PBEsol ΔSCF on r2SCAN+rVV10 geometries gives a Si atom (in SiH3; bonded to 3 H, and to O of the surface) of the adsorbed product of the step O-H* + SiH3(NiPr2) → O-SiH3* + HNiPr2 on am-Al2O3 with a surface OH concentration of 7.2 per nm² (at a coverage of 0.90/nm²) (remark: its lab check passed, but had no case like this; one small patch, and a learned potential made the glass; the surface is metastable, as it has a lower form; the product may have lower forms) a Si 2p3/2 binding energy (referenced to the vacuum level of the adsorbate-free surface, calibrated to one measured line) of 105.96 eV.
HSE06 on r2SCAN geometries predicts that interstitial He at the 90° Shockley partial in Si in Fd-3m (Burgers vector 1/6⟨112⟩, line along ⟨110⟩, glide plane (111), core structure: glide set, with the single-period reconstruction, one defect per 15.4 Å of line) (remark: the same calculation in r2SCAN missed its lab check; the clean core has a lower form, which was corrected for) has a dislocation binding energy for a Fermi level 0.1 eV above the valence band maximum, positive if attractive of 0.38 eV and a dislocation binding energy for a Fermi level 0.98 eV above the valence band maximum, positive if attractive of 0.38 eV.
r²SCAN predicts that a Ga atom (neighbours O at 1.89, 1.90, 1.96 and 2.02 Å; H at 1.69 Å; nearest metal In at 3.09 Å; 1.69 Å from the defect) at interstitial H (charge -1; as H on metal; nearest metals Ga at 1.7 Å, In at 1.9 Å, Ga at 3.1 Å, Ga at 3.2 Å and In at 3.2 Å) in amorphous In-Ga oxide (In:Ga = 1:2) (remark: such values missed their lab check; a learned potential made the glass; usually not the lowest form at this charge; includes a lasting rearrangement of the glass) has a NQCC C_Q for Ga-71 of 10.2 MHz and an asymmetry parameter of the nuclear quadrupole interaction of 0.62.
r2SCAN+rVV10 on rev-vdW-DF2 geometries gives an ordered monolayer of the thiol C7H8S (R-SH → RS* + H*, R = benzyl, H* on a surface anion) on clean rutile SnO2 (110) surface (coverage 2.33 molecules nm⁻², 1 per surface cell) (remark: this kind of calculation missed its lab check; sensitive to the slab's thickness; such changes were mostly too negative) a coating-induced vacuum level shift without band bending of -0.92 eV.
binary-encounter-Bethe (BEB) theory on G0W0 levels//ωB97X-D3(BJ) predicts that gaseous Cu(nacnac)(CO) (name: carbonyl(N,N'-dimethyl-2,4-pentanediiminato)copper) (remark: not checked against measurements) has a total electron impact ionisation cross-section at 50 eV of 27.6 Å², a total electron impact ionisation cross-section at 70 eV of 29.9 Å², a total electron impact ionisation cross-section at 100 eV of 29.8 Å², a total electron impact ionisation cross-section at 200 eV of 25.0 Å², a total electron impact ionisation cross-section at 500 eV of 15.5 Å² and a total electron impact ionisation cross-section at 1000 eV of 9.68 Å².
r2SCAN+rVV10 gives a superlattice of alternating (100) layers of anatase TiO2 and GeO2 (2 and 1 cation planes in turn, stress-free, space group Imma) (remark: not checked against measurements) an average length of the bonds to titanium of 1.937 Å, a minimum first-shell bond length R_min of Ti of 1.882 Å, an effective coordination number of Ti of 5.9, a largest deviation of Ti from its ideal lattice site of 0.02 Å, an average length of the bonds to germanium of 1.900 Å and a minimum first-shell bond length R_min of Ge of 1.859 Å.
G0W0@ωB97X-D3(BJ)//ωB97X-D3(BJ) gives gaseous TaH2 (name: tantalum dihydride) (remark: not checked against measurements; a ground state's spin is unsure) a binding energy of occupied level 1, counted from the highest, with levels of like energy grouped of 7.4 eV, a binding energy of occupied level 2, counted from the highest, with levels of like energy grouped of 7.6 eV, a binding energy of occupied level 3, counted from the highest, with levels of like energy grouped of 8.1 eV, a binding energy of occupied level 4, counted from the highest, with levels of like energy grouped of 10.2 eV, a binding energy of occupied level 5, counted from the highest, with levels of like energy grouped of 10.5 eV and a binding energy of occupied level 6, counted from the highest, with levels of like energy grouped of 11.5 eV.
r2SCAN-D4//ωB97X-D3(BJ) predicts that the removal of C2H4 from gaseous NbCl5(C2H4) to leave NbCl5 (remark: not checked against measurements) has a bond dissociation energy D_0 of 0.22 eV.